At the hybrid DFT (HSE06) level, Na3La2YSe6 [C2/m] shows a computed band-gap energy of 2.8 eV. At the hybrid DFT (HSE06) level, LiBaPO4 [No. 159] shows a computed band-gap energy of 6.4 eV. At the hybrid DFT (HSE06) level, Na2VF6 [No. 12] shows a computed band-gap energy of 3.3 eV. At the hybrid DFT (HSE06) level, Ca3Ga2P4 [Pnnm] shows a computed band-gap energy of 1.3 eV. According to hybrid DFT (HSE06), Cr2PaSbO8 [No. 119] has a computed band-gap energy of 1.5 eV. At the r2SCAN+rVV10 level, K3Bi3TiS8 [No. 166] shows a computed band-gap energy of 1.4 eV. At the hybrid DFT (HSE06) level, C6H13N3O9S2 [No. 2] shows a computed band-gap energy of 4.5 eV. At the hybrid DFT (HSE06) level, C10H6N2S2 [No. 15] shows a computed band-gap energy of 2.5 eV. According to hybrid DFT (HSE06), SrCdBiH [No. 129] has a computed band-gap energy of 0.9 eV. At the DFT (r2SCAN) level, SrPd2O4 [I41/a] shows a computed band-gap energy of 0.0 eV. According to DFT (r2SCAN), Y2PO [No. 59] has a computed band-gap energy of 0.0 eV. According to hybrid DFT (HSE06), Co9Te16 [No. 10] has a computed band-gap energy of 0.0 eV.